crystal & symmetry & system & theory & remark & surface energy [J/m2] \\
\hline
Hg$_3$Te$_5$Zn$_2$ & R3m, no. 160 & (11-20) surface plane, thickness t = 9.0 Å & r2SCAN & - & 0.17 \\
cesium ozonide & P2$_1$/c, no. 14 & (010) surface plane, thickness t = 9.0 Å & SOGGA & doubtful: it includes the strain energy of another functional's geometry & 0.10 \\
Ge$_2$NbSc$_2$Ta & P-4m2, no. 115 & (001) surface plane, thickness t = 14.7 Å & r²SCAN+SOC & doubtful: it includes the strain energy of another functional's geometry & 1.09 \\
MgCdZn2O4 & I-4m2 & (100) surface, 8.8 Å film & MACE-MPA-0 (machine-learned potential) & - & 0.48 \\
Sc2HfZn6 & P6/mmm & (10-10) surface, 6.4 Å film & r²SCAN+SOC & - & 1.66 \\
RbS$_2$Sc & R-3m, no. 166 & (11-20) surface plane, thickness t = 11.4 Å & HSE06 & - & 0.48 \\
LiPSr & P6$_3$/mmc, no. 194 & (11-20) surface plane, thickness t = 4.3 Å & rVV10 & doubtful: it includes the strain energy of another functional's geometry & 0.83 \\
Ni$_5$Ru$_4$V$_4$ & I4/m, no. 87 & (100) surface plane, thickness t = 9.2 Å & PET-OMat-S (machine-learned potential) & - & 2.79 \\
LaRuSn$_3$ & I4mm, no. 107 & (100) surface plane, thickness t = 7.1 Å & HSE06 & doubtful: it includes the strain energy of another functional's geometry & 1.04 \\
AlIrMgZr & F-43m, no. 216 & (110) surface plane, thickness t = 6.8 Å & LDA & doubtful: it includes the strain energy of another functional's geometry & 1.79 \\
AlCo$_2$Fe$_2$ & R-3m, no. 166 & (10-11) surface plane, thickness t = 9.9 Å & EAM (force field) & - & 2.09 \\
MgCN2 & R-3m & (11-20) surface, 9.8 Å film & r2SCAN & - & 0.79 \\
AgIn$_4$La$_5$ & P4/mmm, no. 123 & (110) surface plane, thickness t = 10.4 Å & r2SCAN & - & 0.76 \\
MoNb$_5$ & P4/mmm, no. 123 & (110) surface plane, thickness t = 6.9 Å & HISS & doubtful: it includes the strain energy of another functional's geometry & 2.61 \\
Ga$_2$RhSc$_3$ & P4/mmm, no. 123 & (110) surface plane, thickness t = 4.6 Å & optB88-vdW & doubtful: it includes the strain energy of another functional's geometry & 1.47 \\
MoNi$_2$Zn & P4/mmm, no. 123 & (110) surface plane, thickness t = 11.1 Å & r²SCAN+rVV10 & - & 2.70 \\
Sc4PdGa3 & P4/mmm & (110) surface, 9.4 Å film & r2SCAN & - & 1.29 \\
AsBaSc & P4/nmm, no. 129 & (101) surface plane, thickness t = 4.0 Å & PET-MAD-S 1.6 (machine-learned potential) & - & 0.63 \\
BiMnO$_4$ & Cmmm, no. 65 & (010) surface plane, thickness t = 13.5 Å & r²SCAN+rVV10 & doubtful: it includes the strain energy of another functional's geometry & 0.91 \\
Ag$_2$F$_4$Pd & P2$_1$/c, no. 14 & (010) surface plane, thickness t = 8.7 Å & r2SCAN & doubtful: it includes the strain energy of another functional's geometry & 0.46 \\
Sc2MoMn & P4mm & (110) surface, 8.5 Å film & HISS & doubtful: it includes the strain energy of another functional's geometry & 1.78 \\
B2 RhZn & - & (110) surface plane, thickness t = 14.7 Å & PET-OMAD-S (machine-learned potential) & - & 1.86 \\
N$_3$WY & C2/m, no. 12 & (010) surface plane, thickness t = 7.1 Å & HSE12s & doubtful: it includes the strain energy of another functional's geometry & 1.41 \\
NpTe & Fm-3m & (110) surface, 6.5 Å film & PBEsol+SOC & - & 1.05 \\
B$_2$NP & Pmn2$_1$, no. 31 & (100) surface plane, thickness t = 10.0 Å & r2SCAN & - & -0.01 \\
Cs3GaF6 & R-3 & (11-20) surface, 10.1 Å film & PBEsol & doubtful: the cells may differ in a second way, such as a distortion that only some of them made, so their differences needn't come from the stated change & 0.26 \\
Hf$_4$Se & I-42d, no. 122 & (100) surface plane, thickness t = 4.1 Å & HSE06 & doubtful: it includes the strain energy of another functional's geometry & 1.84 \\
BaAg2VS4 & I222 & (010) surface, 3.5 Å film & PBEsol & - & 0.29 \\
barium thioaluminate & I422, no. 97 & (100) surface plane, thickness t = 7.7 Å & PBEsol & - & 0.24 \\
Al$_3$TaTi$_2$ & Cmmm, no. 65 & (010) surface plane, thickness t = 11.9 Å & optB88-vdW & doubtful: it includes the strain energy of another functional's geometry & 1.67 \\
Ag$_8$In & I4/mmm, no. 139 & (100) surface plane, thickness t = 17.3 Å & r²SCAN+D3(BJ)-ATM & - & 1.22 \\
AgF$_2$Na & C2/m, no. 12 & (100) surface plane, thickness t = 8.2 Å & LDA & doubtful: it includes the strain energy of another functional's geometry & 0.31 \\